We ran r2SCAN meta-GGA on orthorhombic Pr2ScNbO7 (Imma) (remark: 4f levels left out) and found that its computed band gap is 3.14 eV.
We ran r2SCAN meta-GGA on Ba2SrVO4N (P21/c) and found that its formation energy is -2.69 eV/atom.
We ran r2SCAN meta-GGA on the (100) surface of HfTa3C4 (Pm-3m) and found that its adsorption energy of whole NH3 in r2SCAN is -0.93 eV.
When tetragonal NbO(AsO4) (P4/n) is calculated with G0W0 from r2SCAN, the computed band gap by G0W0 is 5.35 eV.
We ran r2SCAN meta-GGA on a (101)-oriented surface of t-hafnia and found that its ionization potential is 7.29 eV.
We ran r2SCAN meta-GGA on monoclinic SrIrO4 (C2/c) and found that its volume is 15.1 Å³/atom.
We ran r2SCAN+rVV10 on trigonal Na2Ba4C12H7 (P3m1) and found that its shear modulus is 56 GPa and its Young's modulus is 135 GPa.
We ran r2SCAN+U+rVV10 on a (210)-oriented surface of mcbirneyite (copper(II) orthovanadate) and found that its surface energy is 0.86 J/m2.
We ran r2SCAN meta-GGA on interstitial H in Y2ScPt2 (R-3) and found that its binding energy of one added H atom is 0.83 eV, its volume that one added H atom takes up is -4.8 Å³ and its change of the cell's net moment with one H atom added is 0.00 μB.
When a (10-17)-oriented surface of rhombohedral Y2RuIr3 (R-3m) is calculated with r2SCAN meta-GGA, the surface energy is 2.17 J/m2.
We ran r2SCAN meta-GGA on a (0001)-oriented surface of rhombohedral MoSi2P4 (R3m) and found that its ionization potential is 5.58 eV.
In the lab, ZnS (P63mc) shows a band gap of 3.91 eV (2H, 2 K, gap at Gamma). We ran HSE06 hybrid DFT on wurtzite zinc sulphide and found that its computed band gap is 3.49 eV.
When hexagonal Sc6FePd2 (P-62m) is calculated with r2SCAN meta-GGA, the shear modulus is 19 GPa and the Young's modulus is 53 GPa.
We ran HSE06 hybrid DFT on LiSiAsTe (Pca21) and found that its computed least direct gap is 2.31 eV and its computed band gap with spin-orbit coupling is 1.81 eV.
We ran r2SCAN+rVV10 on hexagonal Rb13Ag2P5 (P63/mmc) and found that its computed band gap is 0.39 eV.
We ran r2SCAN, against HSE06's band edges on a Na_Ca center in rhombohedral Ca2CuO2Br (R-3m) and found that its defect's deepest level, from the nearer band edge is 1.16 eV and its dopant acceptor level above the valence-band top is 1.16 eV.
We ran r2SCAN meta-GGA on Y2VO4(PO4) (I-4m2) and found that its volume is 12.7 Å³/atom.
When a (100)-oriented surface of triclinic LaYB2O6 (P-1) (alternate slab termination) is calculated with r2SCAN meta-GGA, the surface energy is 1.05 J/m2.
When orthorhombic Y2Zn3 (Cmcm) is calculated with r2SCAN meta-GGA, the mean energy of a set of vacancies is 1.55 eV.
We ran r2SCAN, against HSE06's band edges on a La_Sr center in orthorhombic calcium strontium orthosilicate (Pnma) and found that its defect's donor level, below the conduction-band bottom is 0.90 eV and its defect's deepest level, from the nearer band edge is 0.90 eV.
We ran r2SCAN meta-GGA on a neutral Vac_O center in orthorhombic NiRh3O8 (Pmmm) (oxygen-rich environment) and found that its formation energy is 0.92 eV.
We ran HSE06 hybrid DFT on orthorhombic Cu2SiSe3 (Imm2) and found that its formation energy is -0.41 eV/atom.
We ran r2SCAN meta-GGA on orthorhombic OsGa2 (Fddd) and found that its magnetic moment is 0.00 μB/atom.
We ran r2SCAN+rVV10 on Tl2CdTiTe4 (I-42m) and found that its density is 6.98 g/cm³, its energy above competing phases is 32 meV/atom and its cohesive energy is 3.14 eV/atom.
When monoclinic ordered Hg0.5Cd0.5Te0.25Se0.75 (C2) (temperature: 300) is calculated with r2SCAN+rVV10, the lattice thermal conductivity in its best direction at 300 K by the Boltzmann equation in r2SCAN is 0.47 W/(m K), the mean lattice thermal conductivity with one isotope of each element at 300 K by the Boltzmann equation in r2SCAN is 0.46 W/(m K), the share of the heat-carrying phonons' scattering that is by four-phonon collisions at 300 K by the Boltzmann equation in r2SCAN is 38.3 %, the free path beyond which half of the heat is carried at 300 K by the Boltzmann equation in r2SCAN is 4.7 nm, the lattice thermal conductivity along a at 300 K by the Boltzmann equation in r2SCAN is 0.45 W/(m K) and the lattice thermal conductivity along b at 300 K by the Boltzmann equation in r2SCAN is 0.47 W/(m K).
We ran r2SCAN+rVV10 on triclinic Bi14PdBr16 (P-1) and found that its bulk modulus is 19 GPa.
We ran r2SCAN meta-GGA on tetragonal Li2TiTaAl4 (P4/mmm) and found that its bulk modulus is 84 GPa.
When a neutral Vac_Li center in tetragonal LiAl5Te4 (I-4) (lithium-rich environment) is calculated with r2SCAN+rVV10, the formation energy is 2.11 eV.
When a (011)-oriented surface of orthorhombic NaZr2N3 (Immm) is calculated with r2SCAN meta-GGA, the surface energy is 1.13 J/m2.
When a (001)-oriented surface of triclinic copper selenate (P-1) is calculated with r2SCAN meta-GGA, the ionization potential is 7.59 eV.
When tetragonal Pd4Ag3Hg (P4/mmm) is calculated with r2SCAN meta-GGA, the formation energy is -0.12 eV/atom.
We ran r2SCAN meta-GGA on monoclinic Rh2Pd5Au6Hg2Cd12 (C2/m) and found that its magnetic moment is 0.00 μB/atom.